Calculated properties

Task: estimate the r²SCAN+U shifted to the HSE06 gap result for MgFeCrO4 (space group P4122).
Answer: refractive index perpendicular to the c axis at 589 nm 2.17 and refractive index for 589 nm light polarised parallel to the c-axis 2.16

Task: estimate the r²SCAN shifted to the HSE06 gap result for CuHg(SeO3)2 (space group P21/c).
Answer: refractive index at 589 nm for light polarized along b 1.89, n (λ = 589 nm, E at 9° to a) 1.98 and n(589 nm) nearly ⊥ ab 2.00

Task: estimate the r²SCAN shifted to the HSE06 gap result for CsNaSnO3 (space group Cmcm).
Answer: RI at 589 nm (along a) 1.80, refractive index at 589 nm for light polarized along b 1.80 and refractive index for 589 nm light polarised parallel to the c-axis 1.85

Task: estimate the r²SCAN+U shifted to the HSE06 gap result for terbium orthoferrite (space group Pnma).
Answer: RI at 589 nm (along a) 2.29, refractive index at 589 nm for light polarized along b 2.24 and refractive index for 589 nm light polarised parallel to the c-axis 2.27

Task: estimate the r²SCAN+rVV10 shifted to the HSE06 gap result for BaAgP (space group P-6m2).
Answer: refractive index perpendicular to the c axis at 589 nm 4.27 and refractive index for 589 nm light polarised parallel to the c-axis 3.43

Task: estimate the r²SCAN shifted to the HSE06 gap+SOC result for Bi2P4O13 (space group C2/c).
Answer: n (λ = 589 nm, E at 30° to a) 1.76, refractive index (589 nm, 13° from c) 1.81 and refractive index at 589 nm for light polarized along b 1.82

Task: estimate the r²SCAN+rVV10 shifted to the HSE06 gap result for BiPaS4 (space group C2/m).
Answer: index of refraction for 589 nm light polarized perpendicular to the bc-plane 2.55, refractive index at 589 nm for light polarized along b 3.10 and refractive index for 589 nm light polarised parallel to the c-axis 3.22

Q: What does r²SCAN shifted to the HSE06 gap give for CaGd2B10O19 (space group C2)?
A: The refractive index at 589 nm for light polarized along b is 1.63, the n (λ = 589 nm, E at 40° to a) is 1.63 and the refractive index (589 nm, 42° from c) is 1.68.

Q: What does r²SCAN+rVV10 shifted to the HSE06 gap give for Li3Sr2USe6 (space group C2/m)?
A: The refractive index at 589 nm for light polarized along b is 2.63, the RI at 589 nm (along a) is 2.63 and the n(589 nm, E ⊥ ab) is 2.67.

Task: estimate the r²SCAN+rVV10 shifted to the HSE06 gap result for C18H12ClN5 (space group P-1).
Answer: n (λ = 589 nm, E at 21° to a) 1.70, refractive index (589 nm, 24° from c) 1.99 and index of refraction at 52° to the b-axis for a wavelength of 589 nm 2.04

Task: estimate the r²SCAN+rVV10 shifted to the HSE06 gap result for SrCa2PbS4 (space group Imma).
Answer: RI at 589 nm (along a) 2.53, refractive index at 589 nm for light polarized along b 2.54 and refractive index for 589 nm light polarised parallel to the c-axis 2.53

Q: What does r²SCAN shifted to the HSE06 gap give for Na2BaNb2O7 (space group Imm2)?
A: The RI at 589 nm (along a) is 2.10, the refractive index at 589 nm for light polarized along b is 2.11 and the refractive index for 589 nm light polarised parallel to the c-axis is 2.03.